Calculated properties

Within r²SCAN+rVV10, intermetallic ZrNbAl₆ in P4/mmm is found to have a cell volume per atom of 16.5 Å^3/atom.

Mg₂Si₂AsP₃ (210) in C2 was studied in r²SCAN, where its surface formation energy equals 0.88 J/m².

chromium titanium sulfide (CrTi₄S₈) in C2/m was studied in r²SCAN, where its bulk modulus B equals 60 GPa.

Within r²SCAN+rVV10, RhSiS₃ in R3̄ is found to have a calculated band gap of 0.90 eV.

Within r²SCAN, the (011) surface of Bi8CoIn3Nb4O28 in P2 (no spin) (remark: may be polar) is found to have a surface formation energy of 0.86 J/m².

Within r²SCAN, a neutral Y vacancy in Y2PbO in P4/nmm (Y-rich) is found to have a formation energy E_f of 1.48 eV.

zirconium tantalum carbide (ZrTaC₂) in R3̄m was studied in r²SCAN, where its G equals 209 GPa and its modulus of elasticity equals 503 GPa.

calcium iridium oxide (Ca₄IrO₆) in R3̄c was studied in HSE, where its heat of formation equals -2.41 eV per atom.

Within r²SCAN, intermetallic Gd₂Al₃ (301) in Fdd2 is found to have a surface formation energy of 1.27 J/m².

K₈Ag₈Bi₇ScCl₄₀ in P1̄ was studied in HSEsol, where its calculated band gap equals 3.56 eV.

Within r²SCAN, the (401) surface of ThNb2O7 in C2/m is found to have a surface formation energy of 0.86 J/m².

Ga₂AlAsTe₃ in P222₁ was studied in the study of doping limits (r²SCAN, against HSE06's band edges), where its p-type Fermi level limit above Ev equals -0.19 eV and its n-type doping limit (E_CBM − EF) equals 0.35 eV.

Sc₆Sb₅Se in C2/m was studied in r²SCAN+rVV10, where its G equals 45 GPa and its modulus of elasticity equals 113 GPa.

Within r²SCAN+rVV10, Sb₈Te₃ (011̄8) in R3̄m is found to have a WF of 4.27 eV.

Within HSE, potassium gallium antimonide (KGaSb₄) in Pnma is found to have a calculated band gap of 0.80 eV.

Within HSE, KNaSrNb6Cl18 in R3 is found to have a cell volume per atom of 24.8 Å^3/atom.

iridium aluminum bismuth arsenide (IrAl₁₅Bi₈As₈) in C2 was studied in r²SCAN+rVV10, where its bulk modulus B equals 59 GPa.

Within the study of a defect (r²SCAN+rVV10, against HSE06's band edges), interstitial Mg in Cu2CdGeTe2Se2 in C2 is found to have a defect formation energy at mid-gap under the most favorable growth conditions of 2.47 eV and a ΔEf of the interstitial (EF at mid-gap, μ of the pure element) of 0.01 eV.

Within HSE, Ba₃ZnTiWO₉ in P6₃mc is found to have a calculated band gap of 4.49 eV.

mercury beryllium telluride (HgBeTe₂) in I4̄2d was studied in HSE, where its Nv*K* for holes (HSE06) equals 1.3, its mh* in the lightest direction (HSE06) equals 0.43 m0, its largest principal hole effective mass (HSE06) equals 0.45 m0, its smallest HSE06 direct gap between the top two valence bands near the band edge equals 0.01 eV, its assured hole complexity factor calculated with the HSE06 hybrid functional equals 1.3 and its assured HSE06 hole DOS effective mass equals 0.54 m0.

Within r²SCAN, intermetallic Ca₂Mg₁₂Pt₇ (123̄0) in P6̄ is found to have a surface formation energy of 1.03 J/m².

Within r²SCAN+rVV10, actinium indium telluride (Ac₂InTe) in R3̄m is found to have a net magnetization of 0.00 μ_B/atom.

strontium palladium hydride (Sr₂Pd₁₀H) in Cmm2 was studied in RPBE, where its DFT (RPBE) adsorption energy for H* equals -0.35 eV, its DFT (RPBE) adsorption energy for O* equals 0.14 eV and its hydrogen adsorption energy minus oxygen adsorption energy calculated with the RPBE functional equals -0.49 eV.

The (061) facet of hafnium zirconium copper silicide (HfZrCuSi₄) in Cmcm was studied in BEEF-vdW, on RPBE's structures, where its H adsorption energy (BEEF-vdW) equals -0.53 eV.

Within r²SCAN+rVV10, intermetallic Re₂Rh in Cmcm is found to have a density ρ of 18.58 g/cm^3, an energy above the convex hull of competing phases of 29 meV atom⁻¹, a cohesive energy of 7.43 eV per atom and a DOS at the Fermi level of 0.66 per eV per atom.

Ta2NiSe4 in P-3m1 was studied in r²SCAN+rVV10 (remark: the magnetic order is undecided), where its net magnetization equals 0.00 μ_B/atom.

barium zinc sulfide (BaZnS₂) in Pnma was studied in r²SCAN, where its bulk modulus B equals 53 GPa.

The (001) surface of Na2CuTaSe4 in Fddd was studied in r²SCAN, where its surface formation energy equals 0.06 J/m².

intermetallic Nb₆IrGa in Pm3̄ was studied in r²SCAN, where its density ρ equals 9.94 g/cm^3, its energy above the convex hull of competing phases equals 6 meV atom⁻¹, its cohesive energy equals 6.43 eV per atom and its DOS at the Fermi level equals 0.83 per eV per atom.

Within r²SCAN+rVV10, potassium beryllium oxide (K₆BeO₄) in P6₃mc is found to have a cell volume per atom of 16.6 Å^3/atom.

Within r²SCAN+U, scaled to measurement, Zn(C2H7ON4)(PO4) in P21/c is found to have a Mn²⁺ luminescence energy from r2SCAN+U of 1.97 eV.

The (041) surface of Ca3Pt2P3 in Cmcm was studied in r²SCAN, where its WF equals 2.75 eV.